Computed values

SCAN run on Al2MgSeS3 [Cm, monoclinic] (remark: doubtful: it includes the strain energy of another functional's geometry) finished: formation energy = -1.3 eV atom⁻¹
r²SCAN run on intermetallic LaAuAl [Imm2, orthorhombic] finished: formation energy = -0.8 eV atom⁻¹
MS-PBEl run on LiErS2 [R-3m] (remark: doubtful: it includes the strain energy of another functional's geometry) finished: formation energy = -1.9 eV atom⁻¹
GGA-PBEsol run on strontium molybdenum tungsten sulfide SrMo3W3S8 [P1, triclinic] finished: formation energy = -0.9 eV atom⁻¹
r2SCAN+SOC run on Hf4MoGe3 [I4/mcm] (remark: doubtful: it includes the strain energy of another functional's geometry) finished: formation energy = -0.6 eV atom⁻¹
GGA-PBEsol run on NbMoAs4 [P2/m] finished: formation energy = -0.4 eV atom⁻¹
rVV10 run on zirconium vanadium selenide Zr2VSe6 [C2/m, monoclinic] finished: formation energy = -1.0 eV atom⁻¹
optPBE-vdW run on Rh5Pd [P4/mmm] (remark: doubtful: it includes the strain energy of another functional's geometry) finished: formation energy = 0.0 eV atom⁻¹
GGA-PBEsol run on SrCu3 [R-3m] finished: formation energy = 0.0 eV atom⁻¹
HSE run on titanium copper silicide Ti3Cu4Si2 [P-62m, hexagonal] (remark: doubtful: it includes the strain energy of another functional's geometry) finished: formation energy = -0.4 eV atom⁻¹
MACE-MPA-0 (machine-learned potential) run on InAsP2Se6 [P2_1, monoclinic] (remark: doubtful: it relaxed to a cell whose proportions differ from the given one's by over 8%) finished: formation energy = -0.2 eV atom⁻¹
r²SCAN run on intermetallic FeCu2Co2Pt4 [Cm, monoclinic] finished: formation energy = -0.2 eV atom⁻¹
GGA-PBEsol run on SrCa3Pd4 [P4/mmm] finished: formation energy = -0.6 eV atom⁻¹
r2SCAN+D3(BJ) run on Sn2SSe3 [Pmn21], sheet, 1 layer finished: formation energy = -0.4 eV atom⁻¹
HSE run on Li3TaNb2Co3Al3 [Cc] (remark: doubtful: the cell isn't fully relaxed) finished: formation energy = -0.1 eV atom⁻¹
HSE run on intermetallic Nb5Au [Cmmm, orthorhombic] finished: formation energy = -0.1 eV atom⁻¹
vdW-DF-cx run on intermetallic Ti2Rh [I4/mmm, tetragonal] (remark: doubtful: it includes the strain energy of another functional's geometry) finished: formation energy = -0.6 eV atom⁻¹
r²SCAN run on ordered MnCoSi0.5Ge0.5 [Pmn2_1, orthorhombic] finished: formation energy = -0.4 eV atom⁻¹
GGA-PBEsol run on BiKSTe [R3m, rhombohedral] finished: formation energy = -0.7 eV atom⁻¹
rVV10 run on iridium nickel selenide IrNi3Se8 [P-3m1, trigonal], isolated sheet, 1L finished: formation energy = -0.1 eV atom⁻¹
MACE-MPA-0 (machine-learned potential) run on MgCd4O5 [I4/m] finished: formation energy = -1.5 eV atom⁻¹
MACE-MPA-0 (machine-learned potential) run on silver gold gallium oxide AgAu3Ga4O8 [R-3m, rhombohedral] finished: formation energy = -1.3 eV atom⁻¹
r2SCAN+D3(BJ) run on vanadium tin platinum selenide VSnPtSe6 [Cm, monoclinic] finished: formation energy = -0.5 eV atom⁻¹
r2SCAN+D4+SOC run on Sb5Se8 [F-43m, cubic] (remark: doubtful: it includes the strain energy of another functional's geometry) finished: formation energy = -0.2 eV atom⁻¹